formula; space group; functional; result
ordered LaHf0.5Zr0.5Pt; Ibam, orthorhombic; DFT-r2SCAN; "absolute value of eQV_zz/h at the hafnium nucleus 930 MHz; Hf NQR frequency ν_NQR (highest line) 199 MHz; main component V_zz of the EFG tensor at Zr 5.61 ×10²¹ V/m²; EFG asymmetry (Zr) 0.14; absolute value of eQV_zz/h at the zirconium nucleus 23.9 MHz; Zr NQR frequency ν_NQR (highest line) 7.14 MHz"
Ba1 Co1 Pu1 Se3; Cmcm, orthorhombic; r2SCAN+rVV10; density of states at the Fermi level 0.039 per eV per atom
Ca1 In1 Pd1 Pt1; F-43m, cubic; DFT-r2SCAN; "interband contribution to ε_2 at 3 eV 6.6; interband contribution to ε_2 at 5 eV 4.5"
Ca2 O6 Sc1 W1; C2/m, monoclinic; DFT-HSE06; max abs(m) in W atomic spheres 0.40 μB